Simulation summary

Crystal, Space group, Method, Computed band-gap energy [eV], measured
Sr3Ru5O15(O2), "P-1, No. 2", r2SCAN, 0.73, -
LiGaO2, "I41/amd, No. 141", HSE06, 5.37, "LiGaO2 (orthorhombic, Pna21): band gap 5.6 eV"
(S12)(CO2), "R-3m, No. 166", HSE06, 3.39, -
GdFeSb17As5S36, "P1, No. 1", r2SCAN+rVV10, 0.94, -
CsTi2As2O, I4/mcm, r2SCAN, 0.00, -
BaAg2SiO4, "I222, No. 23", r2SCAN, 1.05, -
Ag2MgSiSe3S, "Cm, No. 8", HSE06, 1.91, -
rock-salt MgSe, -, r2SCAN, 2.45, "MgSe (zinc blende, F-43m): band gap 4.05 eV (300 K)"
Mg16Zr7SbO32, P2/m, HSE06, 2.31, -
Al2S3, "Cc, No. 9", HSE06+D3, 3.88, Al2S3 (P61): band gap 4.1 eV
CuAu-ordered Ga0.5Al0.5As, "P-4m2, No. 115", HSE06, 1.88, -
Na2Cd3SnO6, C2/m, HSE06, 2.27, -
Bi8S3, "R-3m, No. 166", r2SCAN+rVV10, 0.00, -
Sr10Ce2Cu3O6N6, "C2/m, No. 12", r2SCAN, 0.00, -
YPtAu2, "Pmmn, No. 59", r2SCAN, 0.00, -
CrSb2O6(SO4)2, "R-3, No. 148", r2SCAN, 1.02, -
Zn4BeS5, I-4m2, HSE06, 3.81, -
moissanite-6H (SiC), -, HSE06, 2.91, "band gap 3.02 eV (6H, indirect)"
Ca33Mn4GeO38, "R3, No. 146", r2SCAN+U, 2.83, -
Se2S, "C2, No. 5", HSE06, 2.87, -
LuHfTaO6, "P21/c, No. 14", HSE06, 6.09, -
Sb2SiO5, "Cmc21, No. 36", HSE06, 4.47, -
Cs3Ti12N16, R-3m, r2SCAN, 0.00, -
ordered Hf0.5Zr0.5OsIrAl, "P-4m2, No. 115", HSE06, 0.99, -
Tl8Mo3O20(SeO4), "P1, No. 1", HSE06, 1.61, -
K3LaIrO6, "R-3c, No. 167", r2SCANh, 1.85, -
ordered Ba0.75Ca0.25Al2O4, "P-31m, No. 162", HSE06, 6.16, -
Y3Ni7B2, Cmmm, r2SCAN, 0.00, -
Mg24HgZn7O32, "P4/mmm, No. 123", HSEsol, 2.65, -
Ba35PtO36, "Amm2, No. 38", r2SCAN0, 4.22, -
ordered Ga0.5Al0.5Sb, "Pmn21, No. 31", DD-r2SCANH with spin-orbit coupling, 1.18, -
Na4Li3Ba8AgTe8F8, "P-42m, No. 111", DD-r2SCANH with spin-orbit coupling, 3.87, -